DFT results

crystal & space group & case & method & remark & electronic DOS in a window of about ±0.4 eV centered on the Fermi energy [states/eV per atom] \\
\hline
cubic Ta3Ru & No. 223 & - & PBEsol & - & 0.623 \\
MgY3Ag4 & P4/mmm & In substituting for Ag, 1 in 16 & MS-PBEl & - & 0.660 \\
Au6AgSn & P-6m2 & neutral Ag-on-Au antisite (site 2 of 2), 24-atom cell & PBEsol & doubtful & 0.285 \\
TaMoS2Se2 & P3m1 & Sb substituting for Se (site 1 of 4), 1 in 12 & vdW-DF-cx & - & 0.516 \\